Calculated properties

With PBEsol, we obtain for GaInAu₄ in C2 an average nearest-neighbor distance at the 12-coordinate Ga site of 3.027 angstrom.